1. hydroxylated α-Al2O3(0001) termination with 15.3 μ-OH/nm², Cl atom (in Cl3Hf; bonded to Hf; accepting an H bond from O; Cl-Hf 2.40 Å; one of 2 alike) of the adsorbed product of the step O-H* + HfCl4 → O-HfCl3* + HCl, at a coverage of 0.73/nm²: PBEsol ΔSCF on r²SCAN+rVV10 geometries (remark: its lab check passed, but had no case like this; the product may have lower forms) Cl 2p3/2 binding energy (referenced to the vacuum level of the adsorbate-free surface, calibrated to one measured line) 202.90 eV
2. the gas-phase dissociative electron attachment e⁻ + SiEtCl → SiEt + Cl⁻: B2GP-PLYP-D3(BJ)//ωB97X-D3(BJ) (remark: not checked against measurements) 0 K thermochemical limit for the reaction 0.98 eV
3. β-silicon nitride, Ti_i, N↑ − N↓ equivalent to 2 μB at q = +2 and 3 μB at q = +1: DFT-HSE06 (+2/+1) level relative to the valence band maximum 2.77 eV, (+2/+1) level's depth below the conduction band minimum 2.99 eV
4. interstitial O in amorphous In-Ga oxide (In:Ga = 2:1), at a site where it rests at charge 0 as a peroxide ion, with O bonded to Ga at 1.88 Å, In at 2.39 Å, and O bonded to Ga at 1.90 Å, In at 2.23 Å: DFT-HSE06 (remark: a learned potential made the glass; not checked against measurements, and a related check on crystals missed; a single hole may be bound too weakly; one site in one model; a lower form of another sort isn't counted) effective correlation energy U_eff -1.21 eV
5. hydrogenated amorphous carbon with 36 atomic percent hydrogen (simulated as C96H54), reaction C=C + H2O → C(OH)-CH of one molecule with one C=C bond, at one 1.33 Å bond picked as typical, with the attacked C bonded to 3 C, and the double bond's other C to 3 C at angles of 108° and 125° to the bond: PBE0-D3(BJ) on r²SCAN+rVV10 geometries (remark: barely checked against measurements; the glass is a bond-switching model; probably about 0.2 eV too low, to judge by coupled cluster on molecules; the highest of 2 saddles) ETS (vs. free gas + empty glass) 2.82 eV, activation barrier ΔE‡ referenced to the molecule's most stable precursor state at the bond 2.95 eV
6. carbon (C) (Fd-3m), Frank partial at the edge of an interstitial-type faulted loop, Burgers vector 1/3⟨111⟩, line along ⟨110⟩, fault plane (111), core structure: 5/7 ring, with every atom fourfold, dipole array with cores 13 Å apart: DFT-r2SCAN (remark: the same calculation in HSE06 missed its lab check) E_HOMO − E_VBM(bulk), with bulk Eg = 4.38 eV 0.14 eV, lowest unoccupied level relative to the bulk VBM (bulk band gap 4.38 eV) 3.30 eV
7. CH2NH2 on Ir(111): rev-vdW-DF2 (remark: this method missed its lab check) ΔEf (vs. CH4(g), NH3(g), H2(g)) -0.16 eV
8. titanium nitride (TiN) (Fm-3m), Al diffusion via vacancies, substitutional on the Ti site, paired with V_Ti: DFT-r2SCAN Bader charge on Al in the most stable configuration 2.54 e, Al magnetic moment in the lowest-energy configuration 0.0 μB, ground-state relaxation volume -4.9 Å³, shortest Al-N distance in the lowest-energy state 1.97 Å
9. amorphous HfO2 with 6.7 OH/nm², reaction ZrCp(NMe2)3 → Zr(C5H5)(NMe2)2* + NMe2* (ZrCp(NMe2)3 = (cyclopentadienyl)tris(dimethylamido)zirconium), slab cell with a surface area of 1.19 nm²: HSE06-D3(BJ)//r²SCAN+rVV10 (remark: r2SCAN+rVV10 missed its lab check on barriers; a lower path may exist; includes a rearrangement of the surface; one patch of a glass that a learned potential made; the saddle may be that of another motion) ΔE‡ (from the adsorbed state) 1.35 eV
10. aqueous cleavage of the Ge-S bond of Ge(OH)3-SGeH3 (a cluster model of sulfur-passivated germanium) by F⁻, associative pathway, 3 additional explicit waters, etchant concentration 1 mol/L: ωB97M-V/SMD//B3LYP-D4 (remark: this method missed its lab check) relative electronic energy of the pre-reactive complex (separated reactants set to zero) -60.7 kJ mol⁻¹, Eel(TS1, Ge-F formation) − Eel(separated reactants) -42.3 kJ mol⁻¹, electronic energy change on forming the intermediate adduct from the isolated reactants -62.8 kJ mol⁻¹, relative electronic energy of TS2 (Ge-S scission, separated reactants as zero) -29.6 kJ mol⁻¹, electronic energy of the post-reaction complex with respect to the separated reactants -35.5 kJ mol⁻¹
11. amorphous InGaZnO4 with 6.9 OH per nm², surface O atom (bonded to H and Ga, and to Si of the adsorbate; 1.1 Å below the adsorbate-free surface's top heavy atom) beside intact adsorbed SiH(NMe2)3, coverage 0.86 per nm²: r²SCAN+rVV10 (remark: one small patch, and a learned potential made the glass; the surface is metastable, as it has a lower form; at best metastable, as a reacted form is lower) O–H bond length 0.97 Å, O–Ga bond length 1.97 Å, distance from surface O to the bonded Si atom of the adsorbate 1.92 Å
12. H2O adsorbed on hydroxylated wurtzite ZnO(10-10), with 3.0 terminal OH, 3.0 bridging OH and 3.0 H2O per nm², 0.75 intact molecules per nm²: rev-vdW-DF2//r²SCAN+rVV10 (remark: not checked against measurements) E_ads (negative for stable adsorption) -0.58 eV
13. gaseous Hf(MeCp)2Me(OMe), name: methoxo(methyl)bis(methylcyclopentadienyl)hafnium: ωB97X-D3(BJ) shortest central atom–ligand distance d(Hf–C) 2.266 Å, longest Hf(center)–C(ligand) distance 2.546 Å, Hf–O distance 1.948 Å, smallest C-Hf-MeCp angle 104 degrees, largest C-Hf-MeCp angle 105 degrees, C–Hf–O interatomic angle 97 °
14. Al(CH3CH(CH2)CH3)3* + NiCl2* → Al(CH3CH(CH2)CH3)3Cl* + NiCl* on the Al/Ni-terminated NiAl(110) surface: rev-vdW-DF2 (remark: DFT didn't follow the whole path) length of the breaking Ni-Cl bond in the transition state 3.11 Å, Al···Cl distance in the TS geometry (bond making) 3.32 Å, magnitude of the imaginary frequency at the transition state in the rigid-slab approximation 9 cm^-1, net Bader charge on the adsorbate in the activated complex -1.78 e, zero-point vibrational energy correction to the forward reaction barrier 0.00 eV
15. CH2NH adsorbate on the silicon-terminated (111) face of TiSi2 in the C54 structure: RPBE//rev-vdW-DF2 (remark: the same calculation in rev-vdW-DF2 missed its lab check on binding energies) adsorption free energy in the harmonic approximation at 200 °C and 10 Pa 0.37 eV, adsorption free energy in the harmonic approximation at 300 °C and 10 Pa 0.65 eV, adsorption free energy in the harmonic approximation at 400 °C and 10 Pa 0.92 eV
16. fluorinated hexagonal La2O3(0001), with 15.0 F per nm²: HSE06//r²SCAN+rVV10 (remark: one of several forms of this termination; the surface is metastable, as it has a lower form; a thin slab's edges, which may be those of its other face) valence band edge position vs. vacuum -7.49 eV, conduction band minimum relative to the vacuum level -2.29 eV